Crystal, Case, Method, Remark, Result
Rh(CH3CH(CH2)CH3)Cl2* + H* → RhCl2* + CH3CH(CH3)CH3* on the Al/Rh-terminated RhAl(110) surface, -, RPBE//rev-vdW-DF2, -, reaction barrier referenced to the separately adsorbed reactants 0.82 eV
SiCl2N(C(CH3)(NCH3))(CH3) adsorbed on Sc/Si-terminated ScSi(010) (axes c < a < b), -, rev-vdW-DF2, -, minimum bond length from adsorbed-species nitrogen to surface scandium 2.25 Å; minimum bond length from adsorbed-species silicon to surface scandium 2.67 Å; shortest Si(adsorbate)–Si(surface) bond length 2.92 Å; minimum bond length from adsorbed-species chlorine to surface scandium 2.65 Å; longest C-N bond length in the adsorbate 1.49 Å; d(C–C) in the adsorbate 1.50 Å
"Sc,F-codoped polar orthorhombic ZrO2 (Pca2₁) with Sc on 6.25% of cation sites and F on 3.12% of anion sites", "stress-free, Zr30Sc2O62F2 SQS supercell, one configuration", r2SCAN+rVV10, -, Sc effective coordination number 6.9; average bond length lav of Sc 2.150 Å; Zr effective coordination number 6.7; average bond length lav of Zr 2.145 Å; O effective coordination number 3.4; average bond length lav of O 2.142 Å
ZnO, "Ta incorporated on the Zn sublattice (Ta_Zn), charge state +3", HSE06, -, minimum principal value of the onsite force-constant tensor Φii of the tantalum atom 43.0 eV/Å²; on-site force constant of Ta along the intermediate principal axis 49.8 eV/Å²; Ta self-force constant along the stiffest principal axis 49.8 eV/Å²
"TiSi2(001) (Strukturbericht C54, clean surface)", "C atom (bonded to O and Co, and to 2 Si and Ti of the surface) of intact adsorbed CoCp(CO)2, adsorbed at an areal density of 0.64/nm²", RPBE ΔSCF on r2SCAN+rVV10 geometries, "not checked against measurements; the thin slab distorts; the surface is metastable, as it has a lower form; at best metastable, as a reacted form is lower; a bond of the surface opens", "C 1s BE shift with respect to C bonded to O and Co in CoCp(CO)2 vapor, with the adsorbate-free surface's WF added -4.62 eV"
amorphous InGaZnO_x (In/Ga/Zn molar ratio 3/2/1), "O atom (bonded to 2 Ga and 2 Zn; 3.66 Å from the defect) at interstitial H (charge +1; as a hydroxyl; nearest metals In at 2.4 Å, In at 2.6 Å, Ga at 2.6 Å, Ga at 2.6 Å and Zn at 2.7 Å)", r2SCAN, "not checked against measurements; a learned potential made the glass; without the cell's charged background, about 0.2 eV higher per unit of positive charge; with the core hole its sign may differ", "O 1s binding energy shift without final-state effects, relative to the O average in the defect-free film 0.70 eV; ΔEB(O 1s, initial state) with respect to the same site in the defect-free cell 0.27 eV"
clean Si(001)-(2×1) surface with rebonded SB step edges, "reaction Ge2H6(g) → Ge2H5* + H* (dissociative adsorption) at two neighbouring rebonded atoms at a step's foot (bare Si and bare Si), surface cell area 4.73 nm²", r2SCAN+rVV10, "not checked against measurements; a structure isn't fully relaxed; the steps were kept buckled, though a level form with spins is lower in some methods", "reaction energy with the separated reactants as the zero of energy, to the product -2.75 eV"
amorphous InGaZnO4 of low density (5.53 g/cm³), "O atom (bonded to 2 In and 1 Zn; 2.59 Å from the defect) at an O vacancy holding two H (charge 0; as two H on metals; the missing O was bonded to 4 In; nearest metals In at 2.1 Å, In at 2.3 Å, In at 2.3 Å, In at 2.5 Å and Zn at 3.5 Å)", HSE06 on r2SCAN geometries, such values missed their lab check; a learned potential made the glass; the structure isn't a minimum in HSE06, NQCC C_Q for ¹⁷O 4.86 MHz
N_O defect in a-In-Ga-Zn-O with a cation ratio of In:Ga:Zn = 1:1:2, "O site whose first coordination shell was Zn at 1.93, 2.01 and 2.11 Å plus In at 2.08 Å", HISS, "a learned potential made the glass; not checked against measurements, and a related check on crystals missed; a single hole may be bound too weakly; one site in one model", donor ionization energy (+/0) 1.47 eV; trap depth Ec − Et (0/-) 0.81 eV; trap level Et − Ev (+/0) 1.96 eV; acceptor ionization energy (0/-) 2.62 eV
electron-attachment-induced fragmentation of vapor-phase MoBr2 into MoBr⁻ and neutral Br, -, ωB97M-V//ωB97X-D3(BJ), not checked against measurements, thermochemical threshold Eth(0 K) 1.98 eV
adsorbed AlClI on Al-terminated Al3Ta(110), -, rev-vdW-DF2, -, adsorbate net charge from Bader charge analysis -0.43 e; work function change upon adsorption at one adsorbate per 1.4 nm² 0.18 eV; maximum harmonic vibrational wavenumber of the adsorbate 402 cm⁻¹
amorphous In-Ga-Zn oxide (In:Ga:Zn = 1:3:6), "O atom (bonded to 1 In and 3 Zn at 1.93 to 2.19 Å), defect-free, quenched sample 4", LAK on r2SCAN geometries, such values missed their lab check; a learned potential made the glass, NQCC C_Q for ¹⁷O -1.72 MHz